{"formula": "Sr2Li4AsPH2", "sg": "Amm2", "xc": "vdW-DF-cx", "me* [m₀]": 0.77}
{"formula": "Sn3La5Cl", "sg": "P6_3/mcm", "xc": "r2SCAN+SOC", "near-Fermi-level density of states (DOS, window half-width ≈ 0.4 eV) [states/eV per atom]": 0.745}
{"formula": "ordered K0.5Na0.5MgP", "sg": "P4mm", "case": "neutral phosphorus monovacancy (site 2 of 2), 24-atom cell", "xc": "DFT-r2SCAN", "remark": "doubtful", "net μ_spin per cell [μB]": 0.926}
{"formula": "ordered Cd0.5Hg0.5Se", "sg": "I-42d", "xc": "vdW-DF", "calculated HOMO-LUMO gap [eV]": 0.000}
{"formula": "MoNb11(010) surface", "sg": "Cmmm", "case": "20.8 Å film", "xc": "DFT-PBEsol", "γ_surf [J/m²]": 2.35}
{"formula": "Mg4Pt2PdAu", "sg": "R-3m", "case": "(10-10) surface, 5.2 Å film", "xc": "DFT-HSE06", "vacuum work function [eV]": 3.94}
{"formula": "SnHf2SSe5", "sg": "Cm", "xc": "HSE06+D3", "calculated band gap Eg [eV]": 0.83}
{"formula": "IrRb4O4(100) surface", "sg": "I4/m", "case": "12.2 Å film", "xc": "DFT-r2SCAN", "remark": "not the ground state", "electron affinity χ [eV]": 0.98}
{"formula": "ZnSnO3", "sg": "Pnc2", "case": "(010) surface, 7.8 Å film", "xc": "DFT-r2SCAN", "electron affinity χ [eV]": 4.51}
{"formula": "CdCa2Sb2(010) surface", "sg": "Cmc2_1", "case": "8.6 Å film", "xc": "HSE12+SOC", "electron affinity χ [eV]": 2.37}
{"formula": "TaRh2", "sg": "Cmcm", "case": "(010) surface, 11.9 Å film", "xc": "DFT-r2SCAN", "near-Fermi-level density of states (DOS, window half-width ≈ 0.2 eV) [states/eV per atom]": 0.714}
{"formula": "ordered BeSe0.5Te0.5", "sg": "I-42d", "case": "iodine-on-selenium substitution, 1 in 16", "xc": "r2SCAN+rVV10", "remark": "doubtful: it includes the strain energy of another functional's geometry", "substitution energy E_sub [eV]": 2.76}
{"formula": "TaSi2", "sg": "P3212", "case": "Ni substituting for Ta, 1 in 9", "xc": "r2SCAN+rVV10", "near-Fermi-level density of states (DOS, window half-width ≈ 0.4 eV) [states/eV per atom]": 0.297}
{"formula": "SrZnBiH", "sg": "P3m1", "case": "(11-20) surface, 6.7 Å film", "xc": "HSE12", "VBM depth below vacuum [eV]": 4.64}
{"formula": "lead hafnate (PbHfO3)", "sg": "C2/m", "case": "(110) surface, 14.9 Å film", "xc": "BEEF-vdW", "remark": "doubtful: it includes the strain energy of another functional's geometry", "γ_surf [J/m²]": 0.61}
{"formula": "HfGeSe(100) surface", "sg": "P4/nmm", "case": "3.7 Å film", "xc": "MACE-MPA-0 (machine-learned potential)", "γ_surf [J/m²]": 0.69}